First-principles data

reaction Ru(acac)3* → Ru(CH3C(O)CHC(CH2)O)(acac)2* + H* on Ru(0001) precovered with 13.2 Al per nm², 1.59 nm² cell, acac: acetylacetonate
functional: optB88-vdW//rev-vdW-DF2
remark: the same calculation in rev-vdW-DF2 missed its lab check on clean surfaces' barriers; the surface itself rearranges; the search may have missed a lower arrangement of the layer
energy of the transition state relative to the gas-phase reactant: -2.14 eV
energy of the transition state less that on the clean surface, both relative to the gas: 0.75 eV